Relaxed structures from a DFT study of interstitial Cu at the threading screw (c-type) dislocation in GaN (P63mc)

They can include metastable forms and reference structures, such as a clean host or a free molecule. Learned potentials proposed many of the starting structures, and made any amorphous part.

The defect in the dipole's cell (CuGa336N336, charge +1), relaxed in r2SCAN:
673
Lattice="17.5781 -19.2567 2.5678 20.6375 19.2567 -2.5087 0 0 10.3674" pbc="T T T"
N 16.972 10.523 -1.354
N 15.395 13.277 -1.42
N 23.317 10.561 -1.299
N 24.9 13.33 -1.286
N 20.147 10.543 -1.248
N 18.562 13.296 -1.202
N 21.731 13.318 -1.162
N 20.135 16.074 -0.95
N 23.302 16.091 -0.988
Ga 13.749 8.686 -0.934
Ga 26.518 8.736 -0.866
Ga 15.351 11.429 -0.821
Ga 15.341 5.943 -0.669
Ga 24.914 5.992 -0.657
Ga 16.942 8.691 -0.695
Ga 23.327 8.728 -0.659
Ga 24.926 11.479 -0.723
Ga 20.137 8.709 -0.601
Ga 18.543 11.443 -0.629
Ga 21.735 11.465 -0.597
Ga 16.953 14.18 -0.59
Ga 18.538 5.958 -0.515
Ga 21.729 5.974 -0.509
Ga 20.14 14.202 -0.465
Ga 23.328 14.22 -0.507
Ga 16.946 3.21 -0.334
Ga 20.134 3.222 -0.282
Ga 23.312 3.238 -0.34
N 4.25 3.241 -0.248
Ga 18.547 16.944 -0.246
Ga 21.721 16.961 -0.222
Ga 12.194 0.462 0.016
Ga 15.376 0.466 -0.014
Ga 18.553 0.469 -0.004
Ga 21.714 0.478 0.002
Ga 24.846 0.495 -0.022
N 7.495 3.23 0.055
N 32.842 3.305 0.086
N 9.262 0.391 0.232
Ga 2.639 2.289 0.238
Ga 23.361 -2.274 0.36
N 30.869 0.817 0.41
Ga 5.831 2.286 0.353
Ga 34.454 2.275 0.439
Ga 13.82 -2.281 0.481
N 9.052 5.948 0.492
N 31.229 5.997 0.54
Ga 26.531 -2.26 0.583
N 10.618 8.701 0.677
Ga 24.961 -5.036 0.756
N 8.946 -3.142 0.78
N 10.738 3.213 0.799
N 29.499 3.342 0.789
N 29.654 8.751 0.769
N 7.431 -5.921 0.929
Ga 12.242 -5.017 0.915
Ga 10.632 -2.239 0.94
Ga 9.051 2.384 0.867
Ga 31.266 2.614 0.932
Ga 7.394 5.03 0.867
Ga 32.907 5.106 0.913
N 12.219 5.942 0.959
N 28.022 6.03 0.974
N 13.79 8.696 1.021
N 31.42 -3.213 1.089
Ga 8.984 7.774 1.137
N 26.469 8.759 1.089
N 15.385 11.444 1.131
Ga 10.65 -7.762 1.159
Ga 28.124 -5.072 1.155
N 24.893 11.507 1.232
N 5.818 -3.163 1.319
N 15.367 5.919 1.287
N 24.873 5.987 1.296
N 16.96 8.686 1.258
N 23.302 8.733 1.294
N 18.553 11.456 1.323
Ga 29.737 -7.815 1.417
Ga 9.063 -4.978 1.371
Ga 29.728 -2.441 1.424
N 13.795 3.136 1.429
N 26.417 3.251 1.366
Ga 10.581 5.021 1.381
Ga 29.662 5.139 1.403
N 18.544 5.933 1.439
N 21.717 5.953 1.444
N 20.134 8.705 1.352
N 21.722 11.482 1.356
N 16.981 14.209 1.361
N 23.309 14.256 1.448
Ga 7.478 -7.763 1.514
N 34.551 -3.199 1.5
Cu 29.594 0.083 1.516
Ga 12.161 7.782 1.521
N 20.14 14.233 1.488
Ga 31.342 -5.09 1.64
N 16.962 3.165 1.622
N 23.297 3.197 1.614
Ga 28.097 7.855 1.584
Ga 13.753 10.531 1.624
N 7.165 -0.37 1.663
N 27.807 0.487 1.69
N 20.135 3.182 1.673
Ga 26.517 10.588 1.733
N 18.557 16.988 1.708
N 21.719 17.001 1.732
Ga 5.879 -5.028 1.791
N 4.174 -0.391 1.808
Ga 15.344 7.778 1.825
Ga 15.365 13.256 1.813
Ga 7.401 -2.251 1.891
N 1.049 -0.413 1.858
N 33.038 -0.419 1.864
N 36.13 -0.42 1.924
N 15.403 0.395 1.941
N 24.854 0.426 1.933
Ga 28.015 2.372 1.911
Ga 13.748 5.024 1.857
Ga 26.493 5.11 1.853
Ga 24.916 7.835 1.866
Ga 16.948 10.522 1.877
Ga 23.33 10.568 1.933
Ga 24.93 13.326 1.943
N 12.245 0.29 1.971
N 18.566 0.419 1.951
N 21.723 0.429 1.957
Ga 12.225 2.219 2.046
Ga 18.54 7.788 1.989
Ga 21.732 7.807 2.003
Ga 20.141 10.541 1.983
Ga 18.552 13.272 2.028
Ga 32.959 -2.321 2.147
Ga 16.943 5.039 2.088
Ga 23.319 5.07 2.091
Ga 21.738 13.3 2.068
Ga 4.258 -2.279 2.191
N 20.193 -2.329 2.249
N 2.626 2.352 2.194
Ga 20.134 5.052 2.159
Ga 23.33 16.057 2.24
N 15.395 -16.03 2.344
N 18.612 -16.022 2.264
N 17.008 -2.337 2.272
N 23.384 -2.329 2.318
Ga 8.807 0.346 2.307
Ga 15.373 2.287 2.309
Ga 24.893 2.326 2.28
N 5.808 2.381 2.302
Ga 20.14 16.034 2.278
N 13.832 -2.36 2.432
Ga 18.549 2.299 2.389
Ga 21.725 2.311 2.389
N 34.454 2.343 2.401
N 17.006 -13.287 2.522
N 20.214 -13.285 2.515
N 18.609 -5.072 2.479
N 21.803 -5.071 2.518
N 26.595 -2.329 2.55
N 18.61 -10.548 2.612
N 17.013 -7.808 2.634
N 20.21 -7.81 2.611
N 15.416 -5.078 2.585
Ga 2.621 0.463 2.595
Ga 5.725 0.475 2.586
N 13.816 -13.252 2.691
N 23.426 -13.291 2.687
N 15.414 -10.537 2.701
N 21.815 -10.549 2.679
N 23.41 -7.808 2.74
N 24.998 -5.061 2.711
Ga 13.838 -0.458 2.749
Ga 16.989 -0.454 2.693
Ga 20.149 -0.448 2.693
Ga 23.298 -0.438 2.712
Ga 26.431 -0.413 2.718
Ga 34.588 0.436 2.715
Ga 37.701 0.453 2.68
Ga 31.647 0.616 2.706
Ga 17.024 -16.972 2.821
N 13.814 -7.808 2.808
N 8.967 2.272 2.824
N 31.276 2.498 2.844
N 7.423 5.06 2.82
N 25.016 -10.554 2.904
N 12.205 -10.522 2.94
N 12.231 -5.086 2.867
N 10.677 -2.419 2.9
N 32.871 5.122 2.87
N 26.601 -7.8 3.013
Ga 18.603 -3.203 2.97
Ga 21.779 -3.199 2.998
Ga 4.209 3.213 2.979
Ga 18.613 -14.219 3.072
Ga 21.796 -14.221 3.148
N 10.61 -7.761 3.116
N 28.194 -5.04 3.109
Ga 15.437 -3.208 3.065
Ga 10.715 -0.533 3.106
N 9.031 7.764 3.094
Ga 15.428 -14.218 3.157
Ga 20.203 -11.466 3.242
Ga 17.024 -5.957 3.204
Ga 20.2 -5.956 3.174
Ga 24.963 -3.181 3.153
Ga 17.021 -11.465 3.252
Ga 18.612 -8.712 3.258
Ga 21.793 -8.712 3.315
Ga 23.378 -5.953 3.292
N 9.01 -4.984 3.332
Ga 7.38 3.179 3.268
Ga 32.941 3.27 3.345
N 10.627 4.969 3.342
Ga 23.384 -11.471 3.396
Ga 13.843 -11.435 3.418
Ga 15.435 -8.706 3.354
N 29.782 -7.796 3.374
Ga 13.852 -5.966 3.391
Ga 12.3 -3.235 3.367
N 29.882 -2.37 3.354
N 29.637 5.078 3.356
Ga 24.97 -8.717 3.521
N 7.431 -7.743 3.471
N 12.204 7.748 3.478
N 28.066 7.819 3.539
Ga 12.241 -8.686 3.591
Ga 26.546 -5.953 3.575
N 31.399 -5.066 3.59
Ga 28.14 -3.19 3.631
N 13.791 10.522 3.579
Ga 10.653 -11.43 3.723
Ga 10.655 -5.922 3.738
N 5.844 -4.975 3.749
Ga 8.979 5.921 3.717
N 26.487 10.576 3.688
Ga 28.147 -8.719 3.846
N 13.795 4.983 3.814
N 26.462 5.069 3.809
Ga 31.299 5.981 3.764
N 15.377 7.759 3.78
N 24.894 7.815 3.82
N 16.969 10.528 3.829
N 15.384 13.291 3.762
Ga 9.063 -8.674 3.924
N 7.429 -2.167 3.85
N 27.985 2.323 3.856
N 18.554 7.775 3.942
Ga 10.571 8.69 3.905
N 20.144 10.546 3.935
N 23.314 10.566 3.886
N 24.897 13.333 3.898
Ga 29.737 -5.968 3.996
Ga 9.08 -3.158 3.985
N 12.24 2.176 3.991
Ga 10.563 3.135 3.992
Ga 29.671 3.246 3.953
N 16.966 5.009 4.042
N 23.306 5.042 4.045
N 21.727 7.793 3.956
Ga 29.703 8.74 3.997
N 18.557 13.3 3.981
N 21.727 13.322 4.022
N 33.002 -2.291 4.086
N 4.257 -2.23 4.147
Ga 29.831 -0.604 4.137
N 20.139 5.025 4.112
Ga 7.479 -5.919 4.157
N 24.881 2.289 4.236
Ga 12.152 5.926 4.186
Ga 28.103 6 4.21
Ga 13.749 8.689 4.249
N 20.125 16.079 4.234
N 23.297 16.094 4.196
Ga 31.376 -3.282 4.328
N 15.38 2.246 4.263
N 18.555 2.263 4.343
N 21.725 2.274 4.344
Ga 26.516 8.744 4.32
Ga 15.347 11.438 4.36
Ga 5.9 -3.172 4.545
N 2.654 0.503 4.547
N 5.852 0.537 4.518
Ga 15.342 5.944 4.514
Ga 24.912 6.001 4.529
Ga 16.941 8.694 4.488
Ga 23.324 8.733 4.526
Ga 24.924 11.483 4.462
N 16.97 -0.492 4.647
N 20.149 -0.485 4.646
N 37.692 0.492 4.634
Ga 26.494 3.281 4.601
Ga 20.135 8.711 4.583
Ga 18.541 11.445 4.554
Ga 21.732 11.468 4.587
Ga 16.947 14.183 4.589
Ga 34.546 -3.259 4.726
N 13.772 -0.508 4.704
N 23.306 -0.482 4.666
N 26.415 -0.469 4.679
N 31.395 0.378 4.65
N 34.534 0.479 4.67
Ga 13.74 3.197 4.652
Ga 18.538 5.959 4.669
Ga 21.728 5.977 4.675
Ga 20.135 14.205 4.719
Ga 23.325 14.223 4.677
N 17.017 -16.917 4.779
Ga 16.948 3.21 4.85
Ga 23.317 3.244 4.842
N 18.593 -3.228 4.925
Ga 7.508 -0.402 4.903
Ga 28.008 0.555 4.852
N 4.252 3.24 4.935
Ga 20.137 3.223 4.902
Ga 18.532 16.945 4.943
N 18.608 -14.173 5.026
N 15.388 -3.23 5.021
N 21.796 -3.227 4.954
Ga 4.266 -0.449 5.044
Ga 21.714 16.962 4.962
N 15.411 -14.175 5.112
N 21.803 -14.167 5.101
N 20.206 -5.966 5.127
N 25.009 -3.223 5.115
Ga 1.075 -0.465 5.091
Ga 32.966 -0.544 5.094
N 10.462 -0.404 5.086
N 17.008 -11.439 5.205
N 20.209 -11.438 5.195
N 18.608 -8.703 5.211
N 17.002 -5.964 5.158
N 23.413 -5.969 5.248
Ga 36.123 -0.488 5.164
Ga 12.194 0.463 5.2
Ga 15.378 0.467 5.17
Ga 18.558 0.47 5.181
Ga 21.725 0.481 5.189
Ga 24.87 0.515 5.156
N 7.496 3.228 5.239
N 23.41 -11.451 5.349
N 15.406 -8.695 5.307
N 21.812 -8.707 5.268
N 13.794 -5.957 5.347
N 12.163 -3.202 5.33
N 32.858 3.238 5.292
N 13.813 -11.42 5.372
N 9.262 0.39 5.416
Ga 2.641 2.288 5.423
Ga 18.616 -16.046 5.492
N 12.2 -8.689 5.547
N 25.012 -8.723 5.476
N 26.612 -5.965 5.531
Ga 17.001 -2.283 5.502
Ga 20.185 -2.281 5.477
Ga 23.369 -2.268 5.544
Ga 5.831 2.286 5.537
Ga 15.441 -16.051 5.563
N 28.257 -3.178 5.589
Ga 34.498 2.26 5.625
Ga 20.2 -13.294 5.745
N 10.611 -11.44 5.679
N 10.589 -5.927 5.697
Ga 18.607 -5.034 5.709
Ga 21.79 -5.033 5.748
Ga 13.821 -2.28 5.665
Ga 26.555 -2.251 5.747
N 9.051 5.944 5.675
N 31.244 5.972 5.722
Ga 17.024 -13.295 5.751
Ga 18.611 -10.541 5.843
N 28.197 -8.733 5.802
Ga 20.202 -7.788 5.842
Ga 15.424 -5.033 5.817
Ga 13.861 -13.265 5.927
Ga 23.379 -13.304 5.914
Ga 15.435 -10.529 5.934
Ga 21.793 -10.545 5.909
N 9.02 -8.686 5.88
Ga 17.021 -7.784 5.866
Ga 24.968 -5.027 5.94
N 29.625 3.207 5.915
N 10.618 8.692 5.861
Ga 13.835 -7.78 6.039
Ga 23.385 -7.793 5.969
N 29.792 -5.964 5.951
N 8.945 -3.14 5.965
Ga 31.309 2.322 5.968
N 10.738 3.21 5.983
N 29.661 8.736 5.953
Ga 24.977 -10.561 6.131
N 7.43 -5.918 6.113
Ga 12.242 -5.015 6.099
Ga 10.633 -2.239 6.124
Ga 9.051 2.382 6.051
Ga 7.394 5.028 6.051
Ga 32.897 5.056 6.105
N 12.22 5.938 6.142
Ga 12.245 -10.524 6.169
Ga 26.561 -7.798 6.238
N 28.075 5.965 6.165
N 13.792 8.685 6.204
Ga 10.651 -7.757 6.344
Ga 28.142 -5.026 6.316
N 31.377 -3.178 6.266
Ga 8.983 7.769 6.32
N 26.488 8.733 6.275
N 15.395 11.419 6.313
N 16.966 8.675 6.441
N 24.901 11.497 6.416
N 5.815 -3.161 6.504
N 15.37 5.913 6.471
N 24.906 5.953 6.483
N 20.141 8.696 6.536
N 23.315 8.719 6.48
N 18.562 11.444 6.506
N 21.729 11.476 6.54
N 16.997 14.181 6.541
Ga 29.737 -7.805 6.601
Ga 9.063 -4.976 6.556
N 13.797 3.133 6.613
N 26.511 3.168 6.56
Ga 10.582 5.018 6.565
Ga 29.72 5.034 6.568
N 18.551 5.927 6.623
N 21.731 5.942 6.629
N 23.313 14.252 6.631
Ga 7.477 -7.759 6.699
N 34.541 -3.194 6.678
Ga 29.71 -2.279 6.662
Ga 12.162 7.776 6.704
N 20.146 14.229 6.672
Ga 31.328 -5.056 6.82
N 7.163 -0.369 6.847
N 16.968 3.162 6.806
N 23.333 3.179 6.799
Ga 28.117 7.813 6.763
Ga 13.758 10.518 6.806
N 28.226 0.351 6.859
N 20.15 3.176 6.857
Ga 26.525 10.571 6.915
N 18.562 16.984 6.896
N 21.723 17.001 6.915
Ga 5.878 -5.026 6.975
N 1.031 -0.411 7.044
N 4.168 -0.39 6.993
Ga 13.749 5.021 7.041
Ga 26.531 5.058 7.033
Ga 15.347 7.772 7.009
Ga 24.931 7.813 7.049
Ga 15.382 13.226 6.992
Ga 7.399 -2.25 7.075
N 32.893 -0.41 7.063
N 36.079 -0.419 7.119
N 15.408 0.393 7.125
N 18.58 0.417 7.136
N 21.761 0.422 7.143
N 24.955 0.407 7.114
Ga 28.146 2.29 7.067
Ga 16.957 10.51 7.06
Ga 23.338 10.558 7.116
Ga 24.934 13.32 7.126
N 29.498 -0.338 7.201
N 12.247 0.288 7.155
Ga 12.227 2.217 7.231
Ga 18.546 7.782 7.173
Ga 21.74 7.799 7.187
Ga 20.149 10.533 7.167
Ga 18.565 13.257 7.212
Ga 32.929 -2.337 7.299
Ga 16.947 5.036 7.272
Ga 20.143 5.047 7.343
Ga 23.336 5.056 7.276
Ga 21.744 13.296 7.251
N 18.618 -16.021 7.447
Ga 4.255 -2.278 7.375
N 20.201 -2.329 7.433
N 2.621 2.351 7.378
Ga 23.333 16.055 7.423
N 15.412 -16.025 7.521
N 17.011 -2.338 7.456
N 23.403 -2.333 7.502
Ga 8.806 0.345 7.492
Ga 15.376 2.285 7.494
Ga 24.936 2.307 7.469
N 5.806 2.381 7.486
Ga 20.147 16.032 7.462
N 13.833 -2.361 7.616
Ga 18.557 2.297 7.573
Ga 21.744 2.305 7.574
N 34.45 2.337 7.582
N 17.007 -13.287 7.706
N 20.214 -13.285 7.699
N 18.609 -5.072 7.663
N 21.804 -5.07 7.702
N 26.638 -2.384 7.722
N 18.609 -10.548 7.796
N 17.011 -7.81 7.818
N 20.21 -7.81 7.795
N 15.416 -5.079 7.769
Ga 31.342 0.446 7.846
Ga 2.61 0.462 7.779
Ga 5.721 0.475 7.77
N 13.808 -13.275 7.881
N 23.425 -13.294 7.87
N 21.814 -10.551 7.863
N 15.41 -10.544 7.887
N 23.407 -7.812 7.923
N 24.997 -5.07 7.895
Ga 13.841 -0.459 7.933
Ga 16.997 -0.455 7.877
Ga 26.53 -0.466 7.875
Ga 20.168 -0.449 7.875
Ga 23.346 -0.443 7.895
Ga 34.5 0.436 7.887
Ga 37.672 0.452 7.861
Ga 17.033 -16.973 8.005
N 13.813 -7.811 7.992
N 8.966 2.272 8.008
N 31.251 2.323 7.976
N 7.421 5.059 8.004
N 25.012 -10.564 8.086
N 12.204 -10.531 8.125
N 12.231 -5.088 8.051
N 10.678 -2.42 8.083
N 32.847 5.071 8.052
N 26.591 -7.829 8.193
Ga 15.439 -3.209 8.249
Ga 18.607 -3.203 8.154
Ga 21.788 -3.198 8.181
Ga 4.206 3.212 8.163
Ga 15.432 -14.221 8.344
Ga 18.614 -14.219 8.257
Ga 21.795 -14.222 8.332
N 10.611 -7.766 8.3
N 28.177 -5.13 8.276
Ga 24.977 -3.188 8.34
Ga 10.716 -0.534 8.289
N 9.029 7.761 8.277
Ga 17.02 -11.467 8.436
Ga 20.202 -11.467 8.426
Ga 18.612 -8.712 8.442
Ga 17.024 -5.958 8.388
Ga 20.2 -5.956 8.357
Ga 15.432 -8.711 8.538
Ga 21.79 -8.714 8.498
Ga 23.375 -5.956 8.475
N 9.011 -4.987 8.516
Ga 7.378 3.179 8.452
Ga 32.882 3.196 8.491
N 10.626 4.968 8.526
N 29.639 5.007 8.531
Ga 13.837 -11.451 8.603
Ga 23.38 -11.476 8.579
N 29.784 -7.821 8.557
Ga 13.852 -5.968 8.575
Ga 12.3 -3.237 8.551
N 29.876 -2.624 8.58
Ga 24.962 -8.731 8.704
N 7.435 -7.751 8.655
N 12.203 7.746 8.662
N 28.071 7.798 8.718
Ga 12.241 -8.694 8.775
Ga 26.53 -5.992 8.754
N 31.423 -5.125 8.771
Ga 28.129 -3.322 8.829
N 13.792 10.517 8.763
Ga 10.655 -11.453 8.907
Ga 10.655 -5.927 8.921
N 5.847 -4.978 8.933
Ga 8.978 5.92 8.9
Ga 31.287 5.952 8.946
N 26.49 10.568 8.87
Ga 28.145 -8.731 9.028
N 7.43 -2.168 9.034
N 27.968 2.23 9.037
N 13.794 4.982 8.998
N 26.466 5.04 8.986
N 15.377 7.757 8.964
N 24.898 7.804 9.002
Ga 9.065 -8.685 9.108
N 18.555 7.773 9.126
N 21.729 7.79 9.139
Ga 10.57 8.687 9.089
Ga 29.747 -5.997 9.174
Ga 9.081 -3.161 9.169
N 33.035 -2.359 9.24
Ga 29.581 -0.878 9.197
N 12.239 2.175 9.175
Ga 10.562 3.134 9.175
Ga 29.62 3.196 9.21
N 16.965 5.008 9.226
N 23.307 5.034 9.228
Ga 29.702 8.73 9.179
Ga 7.48 -5.925 9.341
N 4.26 -2.231 9.33
N 20.139 5.024 9.295
N 15.378 2.245 9.447
N 24.869 2.267 9.42
Ga 12.152 5.925 9.37
Ga 28.102 5.981 9.388
Ga 31.41 -3.348 9.512
N 18.552 2.262 9.527
N 21.72 2.271 9.526
Ga 5.901 -3.174 9.729
N 2.653 0.503 9.73
N 5.852 0.538 9.701
N 16.966 -0.493 9.83
N 20.141 -0.488 9.827
N 23.285 -0.493 9.842
N 26.346 -0.54 9.818
N 31.317 -0.052 9.769
N 34.513 0.485 9.837
N 37.689 0.495 9.813
Ga 13.738 3.197 9.835
Ga 26.481 3.26 9.783
Ga 34.568 -3.294 9.908
N 13.77 -0.509 9.888
N 17.009 -16.918 9.962
N 18.59 -3.23 10.108
N 21.79 -3.232 10.137
Ga 7.508 -0.402 10.086
Ga 27.903 0.512 10.086
N 18.604 -14.175 10.21
N 15.386 -3.232 10.205
Ga 4.266 -0.449 10.226
N 15.406 -14.184 10.299
N 21.801 -14.168 10.285
N 17 -5.967 10.341
N 20.203 -5.969 10.311
N 24.998 -3.238 10.301
Ga 33.035 -0.641 10.26
Ga 1.074 -0.463 10.271
Ga 36.12 -0.479 10.335
N 10.462 -0.404 10.269
N 17.004 -11.443 10.39
N 20.206 -11.44 10.379
N 18.605 -8.705 10.395
N 23.406 -5.975 10.431
N 23.407 -11.454 10.533
N 15.402 -8.702 10.491
N 21.808 -8.71 10.452
N 13.792 -5.961 10.531
N 12.163 -3.204 10.514
N 13.804 -11.439 10.556
Ga 18.609 -16.049 10.676
N 12.197 -8.698 10.731
N 25.006 -8.73 10.661
N 26.599 -5.986 10.715
Ga 16.999 -2.284 10.685
Ga 20.181 -2.282 10.661
Ga 15.427 -16.06 10.753
N 28.207 -3.24 10.803
Ga 17.018 -13.3 10.935
Ga 20.197 -13.296 10.929
N 10.607 -11.463 10.864
N 10.589 -5.93 10.88
Ga 18.604 -5.036 10.893
Ga 21.786 -5.037 10.932
Ga 18.608 -10.544 11.026
N 28.194 -8.738 10.987
Ga 17.018 -7.788 11.049
Ga 20.2 -7.791 11.025
Ga 15.422 -5.035 11
Ga 13.84 -13.292 11.103
Ga 23.377 -13.306 11.098
Ga 15.428 -10.539 11.116
Ga 21.791 -10.547 11.093
N 9.021 -8.694 11.063
N 29.79 -5.973 11.136
Ga 13.832 -7.785 11.222
Ga 23.382 -7.797 11.153
Ga 24.974 -10.565 11.316
Ga 12.239 -10.536 11.351
Ga 26.555 -7.81 11.426
